DFT results

Q: What does r2SCAN+rVV10 and r2SCAN give for Ge3Te2Se [P3m1, No. 156]?
A: The elastic modulus c11 is 103 GPa, the elastic modulus c12 is 23.3 GPa, the elastic modulus c13 is 22.7 GPa, the elastic modulus c33 is 40.4 GPa, the elastic modulus c44 is 34.4 GPa and the elastic modulus c14 is 21.6 GPa.

Task: estimate the r2SCAN result for Al2SnO(BO3)2 [R32, No. 155].
Answer: centre of the most intense infrared absorption band 1272 cm-1, integrated intensity of the strongest infrared absorption band 4561 km/mol, ΣI_IR 10447 km/mol and max. polar LO freq. 1385 cm-1

Task: estimate the HSE06 with spin–orbit coupling result for CuGePS [R3m, No. 160].
Answer: intrinsic σ/τ along the a axis at room temperature 1.8e-05 ×10¹⁸ per Ω m s, intrinsic σ/τ along the a axis at 600 K 0.026 ×10¹⁸ per Ω m s, intrinsic σ/τ along the a axis at 900 K 0.39 ×10¹⁸ per Ω m s, intrinsic c-axis conductivity normalised by the relaxation time τ at room temperature 8.7e-06 ×10¹⁸ per Ω m s, intrinsic c-axis conductivity normalised by the relaxation time τ at 600 K 0.012 ×10¹⁸ per Ω m s and intrinsic c-axis conductivity normalised by the relaxation time τ at 900 K 0.16 ×10¹⁸ per Ω m s

Q: What does r2SCAN give for Hf2S [P63/mmc, No. 194]?
A: The (1/ρ)(dρ/dT) at room temperature is 0.36 % per K, the ρ(77 K) is 7.4 μΩ cm, the resistivity of a 8 nm nanowire along the most favorable of the three axes at room temperature is 65 μΩ cm, the electronic mean free path λ at room temperature weighted by contribution to the current is 6.0 nm, the Drude momentum relaxation time at room temperature is 12 fs and the κel at room temperature from the Wiedemann–Franz relation is 17 W/(m K).

Task: estimate the r2SCAN result for Y2Bi2O7 [Cm, No. 8].
Answer: frequency of the strongest Raman-active phonon 624 cm-1, area fraction of the most intense Raman line in per cent 22, scattering efficiency of the strongest Raman line 1200 ×10⁻⁹ per cm per sr, total Raman scattering efficiency 5400 ×10⁻⁹ per cm per sr and average electronic dielectric constant 5.08

Task: estimate the HSE06 with spin–orbit coupling result for Sr3As4 [Fdd2, No. 43].
Answer: Seebeck coefficient at zero doping and T = 600 K -513 uV/K and Seebeck coefficient at zero doping and T = 900 K -374 uV/K

Q: What does HSE06 with spin–orbit coupling give for BaAg2TiSe3S [P1, No. 1]?
A: The intrinsic Seebeck coefficient along the direction of highest electrical conductivity at 900 K is 510 uV/K, the intrinsic thermopower along the second most conductive direction at 900 K is 584 uV/K and the zero-doping Seebeck coefficient at 900 K in the third most conductive principal direction is 461 uV/K.

Q: What does r2SCAN give for Zn3BeO4 [I-42m, No. 121]?
A: The calculated minimum vertical gap between the valence and conduction bands is 2.14 eV.

Q: What does r2SCAN with spin–orbit coupling give for CB electrons in rock-salt KCl?
A: The Seebeck coefficient α for a doping density of 1e+18/cm³ at 600 K is -480 uV/K, the Seebeck coefficient α for a doping density of 1e+19/cm³ at 600 K is -285 uV/K and the Seebeck coefficient α for a doping density of 1e+20/cm³ at 600 K is -114 uV/K.

Task: estimate the r2SCAN with spin–orbit coupling result for free holes in Cs2Ni3Se4 [Fmmm, No. 69] (remark: The undoped crystal's own electrons and holes change the coefficient by 10 μV/K or more up to 10¹⁸ per cm³ at 600 K and up to 10¹⁹ at 900 K, and the second set's often at heavier doping and lower temperature too. Those values, of which some even have their sign reversed, hang on the gap, and on giving electrons and holes the same relaxation time. r2SCAN usually makes a gap too narrow. HSE06 gives these bands a gap of 1.93 eV).
Answer: maximum power factor per unit relaxation time (PF/τ) at room temperature 13 ×10¹⁰ W/(m K² s), maximum power factor per unit relaxation time (PF/τ) at 600 K 17 ×10¹⁰ W/(m K² s) and maximum power factor per unit relaxation time (PF/τ) at 900 K 16 ×10¹⁰ W/(m K² s)

Task: estimate the r2SCAN result for Zr2N2S [P63/mmc] (at 600 K).
Answer: median heat-carrier MFP 16 nm, median group speed of heat-conducting phonon modes 3.5 km s⁻¹ and thermal-conductivity-weighted median phonon lifetime 4.3 ps

Q: What does HSE06 give for ErCrTeO6 [P-31c, No. 163]?
A: The electronic contribution to the dielectric constant is 3.82, the RI is 1.95, the Δn is 0.158, the normal-incidence reflectivity from ε∞ is 0.104 and the clamped-ion polarisability is 12.5 Å³ per formula unit.

Q: What does r2SCAN+rVV10 give for BaSrAg2As2 [P-3m1, No. 164] (evaluated at temperature T = 300 K)?
A: The frequency below which phonons contribute 50% of κL in 100 nm grains is 56 cm-1 and the frequency below which phonons contribute 90% of κL in 100 nm grains is 94 cm-1.

Q: What does r2SCAN+U give for Ba3NiTa2O9 [P-3m1, No. 164]?
A: The phonon free energy Fph(50 K) is 57 meV atom⁻¹, the phonon free energy Fph(100 K) is 54 meV atom⁻¹, the phonon free energy Fph(200 K) is 43 meV atom⁻¹, the phonon free energy Fph(298 K) is 22 meV atom⁻¹, the phonon free energy Fph(600 K) is -77 meV atom⁻¹ and the phonon free energy Fph(1000 K) is -266 meV atom⁻¹.

Q: What does r2SCAN+U give for BaMnTeO6 [P312]?
A: The phonon cutoff frequency is 710 cm-1, the highest zone-center longitudinal optical phonon frequency is 703 cm-1, the phonon band centre is 384 cm-1, the Debye temperature θD from the average phonon frequency is 737 K, the max. phononic bandgap width is 81 cm-1 and the zero-point energy (ZPE) is 71.4 meV atom⁻¹.

Task: estimate the r2SCAN result for ZnCN2 [I-42d].
Answer: n (E ⊥ c) 1.702 and refractive index for polarisation parallel to the c-axis 2.148

Q: What does HSE06 with spin–orbit coupling give for CB electrons in B1 InN?
A: The maximum power factor per unit relaxation time (PF/τ) at room temperature is 1.3 ×10¹⁰ W/(m K² s), the maximum power factor per unit relaxation time (PF/τ) at 600 K is 3.6 ×10¹⁰ W/(m K² s) and the maximum power factor per unit relaxation time (PF/τ) at 900 K is 6.5 ×10¹⁰ W/(m K² s).

Q: What does r2SCAN give for Fe13Ge3 [Pm-3m, No. 221]?
A: The avg. on-site spring constant k of Fe is 158 N/m and the avg. on-site spring constant k of Ge is 132 N/m.

Q: What does r2SCAN give for beta-CaB4O7?
A: The temperature derivative of the valence band maximum energy at room temperature without thermal expansion is 0.47 meV/K, the zero-point shift ΔE_VBM without lattice expansion is 536 meV and the VBM renormalization at room temperature without thermal expansion is 618 meV.

Q: What does r2SCAN give for Sr2ZnS3 [Pnma, No. 62] (evaluated at temperature T = 600 K)?
A: The κL along a is 0.92 W/(m K), the LTC along the b-axis is 1.5 W/(m K) and the lattice thermal conductivity along [001] is 0.85 W/(m K).

Task: estimate the r2SCAN and r2SCAN+rVV10 result for Zn(NH3)CO3 [Pna21] (remark: signs depend on the cell's orientation).
Answer: ionic part of the EO coefficient r42 -1.61 pm/V, ionic part of the EO coefficient r33 -1.62 pm/V, ionic part of the EO coefficient r23 -0.54 pm/V, ionic part of the EO coefficient r13 0.13 pm/V and ionic part of the EO coefficient r51 -0.40 pm/V

Q: What does r2SCAN give for Li2C2O4 [P21/c, No. 14]?
A: The mean phonon frequency ⟨ω⟩ for Li atoms is 357 cm-1, the mean phonon frequency ⟨ω⟩ for C atoms is 979 cm-1 and the mean phonon frequency ⟨ω⟩ for O atoms is 505 cm-1.

Task: estimate the r2SCAN result for BaNd2PdO5 [P4/mbm] (at 600 K).
Answer: ω at 50% κph accumulation 59 cm-1 and ω at 90% κph accumulation 351 cm-1

Task: estimate the r2SCAN result for KCrSe2 [R-3m, No. 166] (evaluated at temperature T = 300 K).
Answer: intragrain lattice thermal conductivity along a for a grain size of 100 nm 6.3 W/(m K), intragrain lattice thermal conductivity along b for a grain size of 100 nm 6.3 W/(m K) and phonon thermal conductivity in the c direction inside one 100 nm grain 3.3 W/(m K)